DFT results

According to r2SCAN+rVV10, SnPbK2IBrCl4(-112) (P-1, no. 2) has a surface energy σ of 0.2 J/m².
According to r2SCAN meta-GGA, interstitial H in Sc2Ni (Fd-3m) has a binding energy Eb of one inserted H atom of 0.95 eV, a partial atomic volume of a single added H atom of 0.1 Å^3 and a M_tot(host cell + one H atom) − M_tot(host cell) of 0.00 Bohr magnetons.